Calculated properties

According to DFT-r2SCAN, CuPt-ordered In2PAs has a lattice constant a of 4.246 Å, a lattice constant c of 20.82 Å, a density of 5.142 g/cm³, a mean distance to the nearest neighbour of 2.581 Å and a shortest distance between two atoms of 2.560 Å.
According to DFT-PBEsol, CdZnAsCl (R3m) has a lattice constant a of 4.131 Å and a lattice constant c of 20.68 Å.
According to DFT-r2SCAN, HfWO5 (C2) has a lattice constant a of 12.89 Å, a lattice constant b of 4.881 Å and a lattice constant c of 5.575 Å.
At the DFT-PBE level, In substituting for Sn in inverse spinel Mg2SnO4 (Imma) (1 in 4) shows a lattice constant a of 6.115 Å, a lattice constant b of 6.318 Å, a lattice constant c of 8.717 Å, a mean distance from the doped site to its 6 nearest neighbours of 2.178 Å and a change in volume per atom of 0.627 %.
According to DFT-PBEsol, delafossite CuYO2 (#166) has a lattice constant a of 3.512 Å and a lattice constant c of 16.91 Å. As measured, it has a = 3.533, c = 17.136 Å (delafossite).
At the DFT-PBEsol level, Al-site Si in RhAl3 (#221) (on 1 of 24 sublattice sites) shows a lattice constant a of 3.841 Å, a mean distance from the doped site to its 12 nearest neighbours of 2.720 Å and a change in volume per atom of 0.003 %.
At the DFT-PBEsol level, rock-salt NaCl (Fm-3m) shows a lattice constant a of 5.594 Å, a density of 2.218 g/cm³, a mean distance to the nearest neighbour of 2.797 Å and a mean distance from Cl to its 6 nearest neighbours of 2.797 Å. In the lab, it shows a = 5.64 Å (cubic) and a density of 2.17 g/cm³ (rock salt).
According to DFT-PBEsol, TiW (Cmmm) has a lattice constant a of 3.137 Å, a lattice constant b of 4.503 Å, a lattice constant c of 4.424 Å, a density of 12.31 g/cm³, a mean distance to the nearest neighbour of 2.711 Å and a shortest distance between two atoms of 2.711 Å.
At the DFT-PBEsol level, Si-site B in β-silicon nitride (#176) (16.7% B doping) shows a lattice constant a of 7.511 Å, a lattice constant c of 2.866 Å, a mean distance from the doped site to its 4 nearest neighbours of 1.614 Å and a change in volume per atom of -4.756 %.
At the DFT-PBEsol level, a sheet of Pt3TeSe5 shows a lattice constant a of 6.478 Å, a lattice constant b of 11.23 Å, a mean distance to the nearest neighbour of 2.517 Å, a height between the outermost atoms of 2.736 Å and a mean distance from Te to its 3 nearest neighbours of 2.623 Å.
According to PBE+D3(BJ), P substituting for Se in Mo2S2SeTe (P3m1) (1 in 4) has a lattice constant a of 3.266 Å, a lattice constant c of 12.33 Å, a mean distance from the doped site to its 3 nearest neighbours of 2.432 Å and a change in volume per atom of -1.507 %.
According to DFT-PBE, N-site O (next to 1 Al and 3 Ga) in GaAl2N3 (#186) (16.7% O doping) has a lattice constant a of 3.159 Å, a lattice constant c of 15.71 Å, a mean distance from the doped site to its 4 nearest neighbours of 2.049 Å and a change in volume per atom of 2.815 %.
At the DFT-PBEsol level, cubic indium phosphide (#216) shows a lattice constant a of 5.879 Å, a density of 4.766 g/cm³, a mean distance to the nearest neighbour of 2.546 Å and a shortest distance between two atoms of 2.546 Å. In experiments on InP (F-43m), a = 5.87 Å (cubic, single crystal) and the density is 4.79 g/cm³ (300 K).
According to DFT-PBEsol, Ga-site Cd (site 1 of 3) in InGa3N4 (#156) (on 1 of 12 sublattice sites) has a lattice constant a of 3.283 Å, a lattice constant c of 10.82 Å, a mean distance from the doped site to its 4 nearest neighbours of 2.170 Å and a change in volume per atom of 2.160 %.
According to PBE+D3(BJ), Nb2S3Se (P3m1) has a lattice constant a of 3.335 Å and a lattice constant c of 24.22 Å.
According to DFT-PBEsol, CdHgTe2 (#156) has a lattice constant a of 4.596 Å, a lattice constant c of 7.533 Å, a density of 6.846 g/cm³, a mean distance to the nearest neighbour of 2.816 Å and a shortest distance between two atoms of 2.813 Å.